DFT results

According to HISS, Zn replacing Al near the interface of an amorphous Al2O3 layer on amorphous InGaZnO4 (layer: amorphous Al2O3, distance from interface 1: 5.0 Å, bonded atoms: 5 O) (remark: one site in one model; not converged with the cell's size; the same calculation in HSE06 missed its lab check) has a thermodynamic transition level ε(0/-1) relative to the valence band maximum of amorphous InGaZnO4 of 2.38 eV. According to r2SCAN, C on O's site with added H near the interface of amorphous SiO2 on amorphous InGaZnO4 (1.7 Å into the amorphous InGaZnO4 from interface 1) (remark: one site in one model; a metastable level in HSE06; the passivant doesn't stay bonded at the defect; its depth differs with its charge; the same calculation in HSE06 missed its lab check) has a thermodynamic transition level ε(0/-1) relative to the valence band maximum of amorphous InGaZnO4 of 1.22 eV. At the TASK level, tin on the gallium site with added hydrogen near the interface of a-HfO2 on a-InGaZnO4 (1.2 angstroms inside the InGaZnO4 (amorphous) from interface 1) (remark: one site in one model; one charge is only metastable; includes a wider rearrangement of the stack; an unsure charge correction; the same calculation in HSE06 missed its lab check) shows a thermodynamic transition level ε(+2/+1) relative to the valence band maximum of amorphous InGaZnO4 of 3.57 eV.